With RPBE, we obtain for a single adsorbed molybdenum atom on (110)-oriented copper strained 1.5% in biaxial tension (remark: the same calculation in r2SCAN+rVV10 missed its lab check on metal adatoms; the adatom is metastable, as it's lower once it enters or rearranges the surface) an adsorption energy referenced to the isolated gas-phase atom (negative if bound) of -2.604 eV.
Calculations on a Ge adatom on Ru(0001) with r²SCAN+rVV10 (remark: not checked against measurements) yield an adsorption energy referenced to the isolated gas-phase atom (negative if bound) of -5.231 eV.
Calculations on a Mo adatom on W(100) with DFT (PBEsol) (remark: the same calculation in r2SCAN+rVV10 missed its lab check on metal adatoms) yield an adsorption energy referenced to the isolated gas-phase atom (negative if bound) of -7.186 eV.